perovskite BaZrO3 with 1 Y for Zr and 1 interstitial H in 8 formula units, lowest arrangement found, stress-free, space group P1, pseudocubic axes a ≤ b ≤ c, single domain at 0 K and fixed strain | LDA (remark: the same calculation in r2SCAN+rVV10 missed its lab check; the cell is polar, so this may be a frozen ferroelectric's response) | orientationally averaged static dielectric constant: 45.0 | static dielectric constant along a: 40.3 | b-axis static dielectric constant: 52.9 | static k value in the c direction: 41.9